According to r2SCAN, PtSbSe in P2₁3 has a ρ_calc of 10.07 g/cc, a cohesive energy of 4.04 eV atom⁻¹ and a density of states at the Fermi level of 0.44 per eV per atom.
At the r2SCAN level, Rh₂Sc₃Ge₃ in Cmcm shows a ρ_calc of 6.61 g/cc, an energy relative to competing phases of 30 meV atom⁻¹, a cohesive energy of 5.31 eV atom⁻¹ and a density of states at the Fermi level of 0.46 per eV per atom.
According to r2SCAN, Bi₈AuPt₃ in R3̄ has a ρ_calc of 12.82 g/cc, an energy relative to competing phases of 12 meV atom⁻¹, a cohesive energy of 3.42 eV atom⁻¹ and a density of states at the Fermi level of 0.35 per eV per atom.
At the r2SCAN level, In₃Ir₂Ti₃ in P6̄2m shows a ρ_calc of 10.25 g/cc, an energy relative to competing phases of -26 meV atom⁻¹, a cohesive energy of 5.04 eV atom⁻¹ and a density of states at the Fermi level of 0.28 per eV per atom.
According to r2SCAN+rVV10, GaGeS₃ in P3̄1m has a ρ_calc of 3.84 g/cc, an energy relative to competing phases of 100 meV atom⁻¹ and a cohesive energy of 3.75 eV atom⁻¹.
At the r2SCAN+rVV10 level, NaLiAs2S4 in P1 shows a ρ_calc of 3.02 g/cc, an energy relative to competing phases of 6 meV atom⁻¹ and a cohesive energy of 3.36 eV atom⁻¹.
At the r2SCAN level, Sc3MgRh2 in P4/mmm shows a ρ_calc of 5.36 g/cc, an energy relative to competing phases of 4 meV atom⁻¹, a cohesive energy of 4.84 eV atom⁻¹ and a density of states at the Fermi level of 0.50 per eV per atom.
At the r2SCAN level, ZnCd₄Se₅ in I4̄ shows a ρ_calc of 5.50 g/cc, an energy relative to competing phases of 4 meV atom⁻¹ and a cohesive energy of 2.62 eV atom⁻¹.